Calculated properties

According to MS-B86bl, Al-site Ta (site 2 of 3) in orthorhombic FeAl₆ [Cmcm] (1 in 24) (remark: doubtful: it includes the strain energy of another functional's geometry) has a substitution energy E_sub of -0.02 eV.

At the LDA level, orthorhombic PdAg₂ [Pnma] shows a computed E_gap of 0.00 eV.

At the PBEsol level, Sn substituting for Ga in TiIr2Ga [P4/mmm] (1 in 8) shows a mean density of states in a window of roughly ±0.4 eV centred on EF of 0.584 states/eV per atom.

At the r2SCAN+rVV10 level, rhombohedral CoIn₄ [R3̄m] shows a mean density of states in a window of roughly ±0.4 eV centred on EF of 0.431 states/eV per atom.

According to PBEsol, orthorhombic TaVMo [Imma] has a formation energy of -0.13 eV per atom.

According to BEEF-vdW, a slab model of the (001) surface of Mg₄In₅Ga (about 14 Å thick (on the ordered crystal's own axes), with Pb for the outermost In) has a vacuum work function of 3.96 eV.

According to rMS-RPBEl, a neutral Te-site vacancy (next to 1 Cd and 3 Hg) in monoclinic Cd₂Hg₄Se₃Te₃ [Cm] (36-atom cell, from the pure elements) (remark: doubtful: it includes the strain energy of another functional's geometry) has a defect formation enthalpy ΔHf of 1.21 eV.

At the HSE06 level, the (010) monoclinic La₃Co₂Ga₃ surface [C2/m] (10.9 Å film) shows a computed E_gap of 0.00 eV.